- α-quartz silicon dioxide (#154), Mg–Ge complex (Mg_Si–Ge_Si), charge -1, spin 1/2, about C1 symmetry, nucleus: Mg with 4 O at 1.83 to 1.97 Å, part of the defect, 1.97 Å from the atom with the most spin: hybrid DFT (HSE06) (remark: HSE06, which gave the structure, may spread the hole too far; the isotropic part lacks core polarization) principal ²⁵Mg hyperfine value (smallest in size) 3.51 MHz, principal ²⁵Mg hyperfine value (middle in size) 3.67 MHz, principal ²⁵Mg hyperfine value (largest in size) 3.99 MHz
- magnesia (#225), N–N complex (N_O–N_O), charge +1, spin 1/2, about D2h symmetry, nucleus: Mg with 5 O at 2.07 to 2.12 Å and 1 N at 2.25 Å, 2.25 Å from the atom with the most spin, mean of 4 alike: hybrid DFT (HSE06) (remark: this charge is never the stable one; the isotropic part lacks core polarization) principal ²⁵Mg hyperfine value (smallest in size) -6.89 MHz, principal ²⁵Mg hyperfine value (middle in size) -6.97 MHz, principal ²⁵Mg hyperfine value (largest in size) -10.3 MHz
- zinc-blende GaAs (F-43m), Mg on Ga's site next to a vacancy of As, charge +1, spin 1/2, about C3v symmetry, nucleus: Mg with 3 As at 2.55 to 2.56 Å, part of the defect, 4.09 Å from the atom with the most spin: hybrid DFT (HSE06) (remark: this charge is never the stable one; not fully relaxed; the isotropic part lacks core polarization) principal ²⁵Mg hyperfine value (smallest in size) -3.80 MHz, principal ²⁵Mg hyperfine value (middle in size) -3.80 MHz, principal ²⁵Mg hyperfine value (largest in size) -7.52 MHz
- monoclinic hafnia (#14), Cu–Mg complex (Cu_i–Mg_Hf), charge 0, spin 1/2, about C1 symmetry, nucleus: Mg with 6 O at 2.01 to 2.33 Å and 1 Cu at 2.46 Å, part of the defect, 2.46 Å from the atom with the most spin: hybrid DFT (HSE06) (remark: the isotropic part lacks core polarization) principal ²⁵Mg hyperfine value (smallest in size) 0.52 MHz, principal ²⁵Mg hyperfine value (middle in size) 1.04 MHz, principal ²⁵Mg hyperfine value (largest in size) 1.09 MHz